First-principles data

Compound; System; Method; Remark; Segregation energy from the film's middle (negative if favorable) [eV per N]
freestanding (100)-oriented HfO2 thin film 6 cation layers thick, cut from the ferroelectric orthorhombic Pca2_1 phase; polar axis c, 1×2 cell, bare, doped with 2 N for O and 1 O vacancy per 51 Å² cell, dopants in the outermost cation layer; LDA on r2SCAN+rVV10 geometries; "the same calculation in r2SCAN+rVV10 missed its lab check; the doped film is only metastable; the doped film is only metastable with the dopants in the middle"; -0.460